Calculated properties

At the DFT (r2SCAN) level, ordered In0.25Al0.75Sb0.25As0.75 (space group P3m1, no. 156) (biaxially strained by -1% in the (0001) plane) shows an average volume per atom of 25.4 A^3/atom.

According to DFT (PBEsol), NiIr2Cu5 (space group Pmmm, no. 47) has an average volume per atom of 12.1 A^3/atom.